According to r2SCAN meta-GGA, Fe7Ni5 in Cmmm has a calculated band gap of 0.00 eV.
At the DD-r²SCANH with spin-orbit coupling level, clinopyroxene ZnSiO3 shows a calculated band gap of 7.43 eV.
At the HSE06 hybrid DFT level, CaY2Te4 in C2/m shows a calculated band gap of 1.64 eV.
At the evGW0 level, double perovskite Ba2InNbO6 shows a calculated band gap of 5.81 eV.
At the DD-r²SCANH level, Al3O3(PO4) in R3m shows a calculated band gap of 9.69 eV.
When K2Ti6O13 (C2/m) is measured, the band gap is 3.5 eV (powder). At the HSE06 hybrid DFT level, jeppeite (K2Ti6O13) shows a calculated band gap of 4.52 eV.
According to HSE06 hybrid DFT, Zn3Al2S6 in R3 has a calculated band gap of 3.77 eV.
According to HSE06 hybrid DFT, TlCu2Se3 in C2/m has a calculated band gap of 1.12 eV.
Experimentally, IrAs2 (P21/c) has an optical gap of 1.0 eV (arsenopyrite type, powder, 298 K, approximate value, diffuse reflectance). According to G0W0 with spin-orbit coupling, iridarsenite (IrAs2) has a calculated band gap of 1.17 eV.
According to DD-RSH-CAM with spin-orbit coupling, RbNa2NbO4 in I-42m has a calculated band gap of 8.06 eV.
At the r²SCAN+rVV10 level, K2TeO4 in P21/c shows a calculated band gap of 2.95 eV.
According to HSE06 hybrid DFT, ordered Hg0.25Cd0.75S in Pmn21 has a calculated band gap of 1.72 eV.
At the HSE06 hybrid DFT level, double perovskite Sr2MgOsO6 shows a calculated band gap of 0.84 eV.
At the r2SCAN meta-GGA level, Hf3ZrN3 in I-43m shows a calculated band gap of 0.00 eV.
At the G0W0 with spin-orbit coupling level, Zn3Al2Te6 in C2 shows a calculated band gap of 2.48 eV.
According to DD-r²SCANH with spin-orbit coupling, Zn3O(SO4)2 in P21/m has a calculated band gap of 7.80 eV.